First-principles data

| Compound | Symmetry | Case | Functional | γ_surf [J/m²] |
|---|---|---|---|---|
| LaSn₂ | Cmmm | (001)-oriented surface, top layer a half layer of Sn, then La₂Sn | r²SCAN | 1.00 |
| UH8C14O6 | C2/m | (100) surface, ending in O over 4 H | r²SCAN+rVV10 | 0.11 |
| Y3Pd20P6 | Fm-3m | (110) surface, ending in Pd over Pd2P2, 4 Pd and Y3Pd6P2 | r²SCAN | 1.35 |
| MnO₈Si₂Sr₃ | P3̄m1 | (011̄1)-oriented surface, top layer a half layer of Sr, then O | r²SCAN+U | 0.86 |
| NiS₄V₂ | C2/m | (401̄)-oriented surface, top layer a half layer of NiS₂, then V | r²SCAN | 0.65 |
| As₂K₂Pd | Cmcm | (100)-oriented surface, top layer As, then K₂Pd | r²SCAN+rVV10 | 0.48 |
| cadmium monosulfide (CdS) | P6₃mc | (101̄0)-oriented surface, top layer CdS, then Cd₂S₂ | r²SCAN+rVV10 | 0.65 |
| InPd₂Sc₂ | P4/mbm | (100)-oriented surface, top layer a half layer of In, then Pd | r²SCAN | 1.46 |
| B₂CdFKO₆Zn₂ | P3̄1c | (101̄0)-oriented surface, top layer Zn₂F (out of Zn₂B₂O₂F), then 2 O, B₂O₂ (out of Zn₂B₂O₂F) and 2 O | r²SCAN | 0.95 |
| As₂GeSe₄ | R3̄m | (101̄7)-oriented surface, top layer a half layer of GeAs₂Se₂, then Se | r²SCAN+rVV10 | 0.31 |
| PuBr3-type dysprosium trichloride | - | (010)-oriented surface, top layer Cl, then 2 Cl | r²SCAN+rVV10 | 0.14 |
| Hg₃Li | P6₃/mmc | (0001)-oriented surface, top layer Hg3Li, then Hg3Li | r²SCAN | 0.42 |
| Al₃Hf₂Rh | R3̄m | (011̄2)-oriented surface, top layer a half layer of Al, then Hf | r²SCAN | 2.19 |
| SbYZr | I4/mmm | (110)-oriented surface, top layer a half layer of Zr, then YSb | r²SCAN+rVV10 | 1.41 |
| GeTi | Pnma | (100)-oriented surface, top layer Ti, then Ge | r²SCAN | 2.00 |
| C₂₄H₂₈B₂CaN₁₆O₂ | P1̄ | (101̄)-oriented surface, top layer H, then H and HN | r²SCAN+rVV10 | 0.15 |
| CCaO₅Te | Pbca | (011)-oriented surface, top layer Ca, then CaTeO | r²SCAN | 0.59 |
| Mg₅S₄Se | I4/mmm | (112)-oriented surface, top layer a half layer of MgSe, then MgS | r²SCAN | 0.54 |
| DyNaSe₂ | R3̄m | (101̄1)-oriented surface, top layer a half layer of Na, then Se | r²SCAN+rVV10 | 0.80 |
| Mg₂N₃Ta | C2/c | (100)-oriented surface, top layer MgN, then TaN | r²SCAN | 1.88 |
| AlSiY | Cmcm | (010)-oriented surface, top layer Y, then Si | r²SCAN | 1.52 |
| MnTiSb2O8 | Cmmm | (100) surface, ending in 2 O over MnTiSb2O4 | r²SCAN+U | 1.34 |
| Zn(dca)2 (ZnC₄N₆) | Pnma | (001)-oriented surface, top layer N (out of C₂N), then 2 C (out of C₂N) and N | r²SCAN+rVV10 | 0.11 |
| LaOSn | P4/nmm | (101)-oriented surface, top layer Sn, then O | r²SCAN | 0.67 |